oxygen interstitial (O_i) in a-In-Ga-Zn-O with In:Ga:Zn = 2:3:1, at a site where it rests at charge 0 as a peroxide ion, with O bonded to Ga at 1.94 Å, In at 2.25 Å, Ga at 2.29 Å, and O bonded to In at 2.21 Å, In at 2.35 Å
functional: HSE
remark: a learned potential made the glass; not checked against measurements, and a related check on crystals missed; a single hole may be bound too weakly; one site in one model; a lower form of another sort isn't counted
defect correlation energy U_eff: -1.14 eV

strained Si₀.₇₅Ge₀.₂₅(001)-(2×1):H, lattice-matched in plane to Si (−1.0%), with the reaction site excluded from the H coverage, reaction Cl* + H* → HCl(g) (recombinative desorption) at neighbouring atoms of two dimers in one row (Ge-Cl and Ge-H), 2.36 nm² supercell
functional: rev-vdW-DF2//r²SCAN+rVV10
remark: not checked against measurements; one random arrangement of the alloy
net reaction energy to the desorbed, separated products: 2.25 eV

rhombohedral indium gallium zinc oxide (ZnInGaO₄) (space group R3m, No. 160), Co-for-Ga substitution, ordered structure, neutral defect, 2 unpaired electrons, defect concentration 1 × 10²⁰ cm⁻³, directionally averaged
functional: PBEsol (partly with r²SCAN force constants) + T-matrix and Boltzmann transport
remark: the same calculation in r2SCAN missed its lab check; leaves out scattering by the defect's spin or reorientation; the real, disordered material conducts heat much less well; probably a little high, from the phonon mesh
lattice thermal conductivity reduction at 300 K: 2.0 %
additional thermal resistivity at 300 K: 0.86 m K/kW

pre-reaction complex in the gas-phase reaction of HfI₄ with SiH₃NHSiH₃ to give Hf(N(SiH₃)₂)I3 and HI, singlet; second reactant: a molecular model of an imide bridge; surface modeled: silicon nitride
functional: PBE0-D3(BJ)//ωB97X-D3(BJ)
remark: not checked against measurements
enthalpy at 298 K with respect to the infinitely separated reactants: -58.9 kJ/mol

gaseous [(LiH)2]⁻, doublet, rearranged, anion of: lithium hydride dimer
functional: ωB97X-D3(BJ)
remark: the ion is at best metastable
least positive Hirshfeld charge at a single Li center: -0.29 e
most positive Hirshfeld charge on a single Li atom: 0.13 e
least positive Hirshfeld charge at a single H center: -0.45 e
most positive Hirshfeld charge on a single H atom: -0.38 e
lowest Hirshfeld spin population on a single Li atom: 0.03
maximum Hirshfeld spin population ρs(Li): 0.95

a-SiC:H with 42 at.% H (modeled as Si₄₀C₄₄H₆₀), reaction Si-H + HF → Si-F + H2 of one molecule with one Si-H bond, local geometry of one 1.49 Å bond selected for an energetically low transition state: target Si 1.49 Å from its H and 1.85, 1.93 and 1.97 Å from its three C, outgoing H linked to 1 Si
functional: PBE0-D3(BJ) on r²SCAN+rVV10 geometries
remark: not checked against measurements; the glass is a bond-switching model
pre-reactive complex energy relative to the separated reactants (free molecule and empty glass): -0.25 eV

ZrO₂ (polar orthorhombic Pca2₁) doped with Y on 6.25% of the cation sublattice and charge-balanced by vacancies on 1.56% of O sites, epitaxially strained to the (001) plane of the polar phase at -2% biaxial strain, in its own lowest-energy orientation, single Zr₃₀Y₂O₆₃ SQS
functional: r²SCAN+rVV10
effective CN of Y: 6.3
mean interatomic distance from Y to its bonded neighbors: 2.258 Å
effective CN of Zr: 6.6
mean interatomic distance from Zr to its bonded neighbors: 2.141 Å
effective CN of O: 3.4
mean interatomic distance from O to its bonded neighbors: 2.145 Å

wurtzite AlN with O on 6.25% of the anion sites and compensating vacancies on 2.08% of the cation sites, stress-free, Al47N45O3 cell
functional: r²SCAN+rVV10
open-circuit longitudinal sound velocity along the c axis: 10.98 km/s

I + Lu system (two neutral atoms in free space), lowest state identified, spin-unrestricted SCF
functional: scalar-relativistic r²SCAN
Nα − Nβ at R = 1 Å: 2
Nα − Nβ at R = 1.1 Å: 2
Nα − Nβ at R = 1.5 Å: 2
Nα − Nβ at R = 1.6 Å: 2
Nα − Nβ at R = 1.8 Å: 0.00
Nα − Nβ at R = 2 Å: 0.00

pristine Ru(0001), trimethylaluminium adsorbed on a full inhibitor layer of aniline (bound by aniline → C6H6N* + ½ H2; 1.9 per nm²), surface cell area 1.57 nm²
functional: transition-state theory on r²SCAN+rVV10
remark: not checked against measurements; with estimated vibrations
Arrhenius activation energy of molecular desorption at 250 °C: 1.59 eV
log₁₀ of the Arrhenius prefactor for desorption of the intact molecule, in s⁻¹, at 250 °C: 18.5
log10(k_des/s⁻¹) for molecular desorption at 150 °C: -0.4
log10(k_des/s⁻¹) for molecular desorption at 250 °C: 3.2
log10(k_des/s⁻¹) for molecular desorption at 350 °C: 5.6

reaction SiC* → C* + Si* on Si-terminated NiSi2(111)
functional: harmonic transition-state theory on RPBE//rev-vdW-DF2
remark: the surface itself rearranges
log10 of the rate constant of the forward reaction in s⁻¹ at 200 °C: 2.2
log10 of the rate constant of the forward reaction in s⁻¹ at 300 °C: 4.0
log10 of the rate constant of the forward reaction in s⁻¹ at 400 °C: 5.3
lg(k_rev/s⁻¹) at 300 °C, site-normalised, unit coverages: 4.4

nitrided SiO2 on Si(001), O atom (bonded to 2 Si at 1.60 to 1.61 Å with an angle of 133°; 5.4 Å into the amorphous SiO2 from the interface) in a stack
functional: r²SCAN ΔSCF on HSE06 geometries
remark: atoms' shifts narrowly missed their lab check; one small model of the interface
O 1s CLS vs. mean BE inside a-SiO₂: 0.01 eV

gaseous YFCl2, name: dichlorofluoroyttrium
functional: r²SCAN-D4//ωB97X-D3(BJ)
remark: not checked against measurements
VIE: 10.89 eV
adiabatic ionisation energy: 10.24 eV
vertical EA: 1.31 eV
adiabatic electron affinity (EA_a): 1.40 eV
vertical detachment energy (VDE) of the anion: 1.57 eV

rutile-phase TiO₂ containing 2 Al in place of Ti and 2 F in place of O per 8 formula units, lowest in energy of the arrangements tried, relaxed to σij = 0, Cm space group
functional: DD-PBE0 on r²SCAN+rVV10 geometries
remark: not checked against measurements
theoretical band gap: 3.90 eV

surface reaction Mo(C₂H₅)F₃_ads → MoF₃_ads + C₂H₅_ads over Mo(110)
functional: harmonic transition-state theory on RPBE//rev-vdW-DF2
log10 of the rate constant of the forward reaction in s⁻¹ at 200 °C: 8.5
log10 of the rate constant of the forward reaction in s⁻¹ at 300 °C: 9.3
log10 of the rate constant of the forward reaction in s⁻¹ at 400 °C: 9.9
lg(k_rev/s⁻¹) at 300 °C, site-normalised, unit coverages: 6.4

amorphous indium gallium zinc oxide with an atomic ratio of In:Ga:Zn = 2:1:1, Zn atom (bonded to 4 O; 3.72 Å from the defect) at interstitial H (charge -1; as a hydroxyl; nearest metals Ga at 2.3 Å, Ga at 2.4 Å, Zn at 2.6 Å, Zn at 2.6 Å and Zn at 2.6 Å)
functional: LAK on r²SCAN geometries
remark: such values missed their lab check; a learned potential made the glass; it may ionize in a larger cell; metals trap two of the electrons, and in HSE06 such forms are almost never as stable as charge +1
zinc-67 quadrupolar coupling C_Q: -10.1 MHz

(101)-oriented α-cristobalite SiO₂ with 4.9 × 10¹⁴ single ≡Si-OH groups per cm², ordered monolayer of the aminosilane C15H36N2Si (O-H* + R-SiMe2(NMe2) → O-SiMe2R* + HNMe2, R = 11-aminoundecyl), 2.45 molecules/nm², 2 per cell
functional: BEEF-vdW on rev-vdW-DF2 geometries
remark: not checked against measurements
SAM formation energy per molecule vs the unfunctionalized surface and gas-phase precursor (negative if exothermic): -1.61 eV

an isolated pair of neutral N and Ga atoms, lowest electronic state found, relative to the separate atoms
functional: scalar-relativistic ωB97M-V
remark: not checked against measurements
pair potential V(r) at r = 0.125 Å: 10349.9 eV
pair potential V(r) at r = 0.15 Å: 7455.8 eV
pair potential V(r) at r = 0.2 Å: 4226.1 eV
pair potential V(r) at r = 0.25 Å: 2638.8 eV
pair potential V(r) at r = 0.3 Å: 1777.7 eV
pair potential V(r) at r = 0.35 Å: 1243.3 eV

AlHCp adsorbed on Al-terminated RuAl(100)
functional: r²SCAN+rVV10//rev-vdW-DF2
remark: the same calculation in rev-vdW-DF2 missed its lab check
formation energy (reference species: Al(s), CH₄(g), H₂(g)): 5.74 eV

P + Ba system (two neutral atoms in free space), collision treated classically, repulsive wall only, lowest state found, as a function of relative translational energy
functional: scalar-relativistic ωB97M-V
remark: not checked against measurements
momentum-transfer cross section at 100 eV: 4.72 Å²
momentum-transfer cross section at 300 eV: 2.75 Å²
momentum-transfer cross section at 1000 eV: 1.33 Å²
momentum-transfer cross section at 3000 eV: 0.634 Å²

the gas-phase reaction WOCl4 + SiH4 → W(O)HCl3 + SiH3Cl
functional: transition-state theory on ωB97M-V//PBE0-D3(BJ)
remark: not checked against measurements
log10 of the pseudo-first-order rate constant in s⁻¹ at 100 Pa of co-reactant and 200 °C: -6.0
log10 of the pseudo-first-order rate constant in s⁻¹ at 100 Pa of co-reactant and 300 °C: -4.4
log10 of the pseudo-first-order rate constant in s⁻¹ at 100 Pa of co-reactant and 400 °C: -3.3

gas-phase reaction Mn(guan)2 → Mn(guan) + guan, guan: N,N'-diisopropyl-2-dimethylamidoguanidinato
functional: a collision-limit estimate on r²SCAN-D4//PBE0-D3(BJ)
remark: not checked against measurements
upper limit of log10 k∞ (k∞ in s⁻¹) at 200 °C: -18.2
upper limit of log10 k∞ (k∞ in s⁻¹) at 300 °C: -11.2
upper limit of log10 k∞ (k∞ in s⁻¹) at 400 °C: -6.3

unsupported 3-cation-layer Hf₀.₅Zr₀.₅O₂ (111) slab cleaved from the monoclinic P21/c phase, Hf and Zr ordered on alternating planes, unpassivated
functional: one-shot HSE06 on r²SCAN+rVV10 orbitals and geometries
remark: not checked against measurements
surface formation energy (mean of both faces): 1.28 J/m^2
energy with respect to the bulk monoclinic (P21/c) phase: 651.5 meV per cation

otherwise clean Si(001)-2×1 in which one Sb atom sits in the nearest like top site that has no bond to the site, reaction Cl* + H* → HCl(g) (recombinative desorption) at the two atoms of one dimer (Si-Cl and Si-H), 2.36 nm² supercell
functional: transition-state theory on RPBE//r²SCAN+rVV10
remark: r2SCAN+rVV10 missed its lab check on barriers; the products lie above the transition state; the saddle may be that of another motion
log10 of the rate coefficient for crossing the barrier, in s⁻¹, at 400 °C: -3.5
log10 of the rate coefficient for crossing the barrier, in s⁻¹, at 600 °C: 0.7
log10 of the rate coefficient for crossing the barrier, in s⁻¹, at 800 °C: 3.3
log10 of the rate coefficient for crossing the barrier, in s⁻¹, at 1000 °C: 5.1

amorphous Al₂O₃ with 7.2 OH/nm², bis(ethylbenzene)molybdenum adsorbed on a full inhibitor layer of acetic acid (bound by AcOH + OH* → C2H3O2* + H2O; 5.4 per nm²), surface cell area 1.11 nm²
functional: HSE06-D3(BJ)//r²SCAN+rVV10
remark: not checked against measurements; one patch of a glass that a learned potential made; the reference layer relaxed to a lower form; the slab has a lower form
E_ads of the molecule (negative = bound): -0.79 eV

HfO₂ (polar orthorhombic Pca2₁) doped with Sr on 3.12% of the cation sublattice and charge-balanced by vacancies on 1.56% of O sites, (111)-oriented film, ε = -3% (biaxial), one Hf₃₁SrO₆₃ special quasirandom structure, monodomain, x1 along the long cell axis, x3 along P referenced to fluorite
functional: LDA
remark: not checked against measurements
elastic constant C44: 95 GPa
elastic constant C55: 103 GPa
elastic constant C66: 138 GPa

*C₂H₆ → *C₂H₅ + *H on the Al/Ni-terminated NiAl(110) facet
functional: RPBE//rev-vdW-DF2
remark: the reactant is unbound in this method, so this means little
Ea from the adsorbed reactant: 1.66 eV

Cl + Xe system (two neutral atoms in free space), collision treated classically, repulsive wall only, lowest state found, as a function of relative translational energy
functional: scalar-relativistic r²SCAN
remark: not checked against measurements
momentum-transfer cross section at 100 eV: 4.90 Å²
momentum-transfer cross section at 300 eV: 2.88 Å²
momentum-transfer cross section at 1000 eV: 1.41 Å²
momentum-transfer cross section at 3000 eV: 0.677 Å²

HfO₂ (polar orthorhombic, No. 29) doped with Y and Ta on 12.5% and 12.5% of the cation sites respectively, σ = 0, Hf₂₄Y₄Ta₄O₆₄ SQS (one configuration), monodomain, direction 1 = longest axis, direction 3 = +P defined from the fluorite structure
functional: r²SCAN+rVV10
remark: not checked against measurements
piezoelectric coefficient d33: -2.5 pm/V
piezoelectric coefficient d31: -3.4 pm/V
piezoelectric coefficient d32: -1.7 pm/V
piezoelectric coefficient d15: -2.9 pm/V
piezoelectric coefficient d24: 7.6 pm/V
effective piezoelectric coefficient d33,f of a clamped film along c: -4.11 pm/V

c-silicon, diffusion of the Te(Si)-V(Si) complex, path: the lowest for long-range travel, charge 0
functional: GGA-PBEsol
remark: a change of spin could lower the barrier; the same calculation in r2SCAN missed its lab check
lowest eigenvalue of the saddle-point elastic dipole tensor relative to the orientation-averaged ground state (positive for lattice expansion): -9.9 eV
middle eigenvalue of ΔP = P_saddle − ⟨P_ground state⟩, with ⟨ ⟩ the average over orientations (positive for lattice expansion): -4.9 eV
ΔP_max, largest principal elastic dipole of the transition state after subtracting the orientation-averaged ground-state dipole (positive for dilatation of the crystal): 0.8 eV

an extra W atom in amorphous Ta4N5, relaxed from the largest voids, mean over sites
functional: r²SCAN
remark: a learned potential made the glass
Bader charge of W at its equilibrium site: 1.10 e
V_Bader(W) at the energy minimum: 14.8 Å³
W magmom, relaxed site: 0.0 Bohr magnetons
first-neighbour distance of the W atom at its local energy minimum: 2.06 Å

an O vacancy near the interface of amorphous Al2O3 on bixbyite In2O3(001), 2.4 Å into the bixbyite In2O3 from interface 1, total charge +2, reaction: H in the O vacancy + H on a nearby anion → the vacancy + H2
functional: r²SCAN + harmonic transition-state theory
remark: one path at one site in one model; the reactants have a lower arrangement; only H's modes are counted; no tunnelling; not checked against measurements
hydrogen/deuterium rate ratio of the forward reaction at 125 °C: 2.8
hydrogen/deuterium rate ratio of the forward reaction at 400 °C: 2.1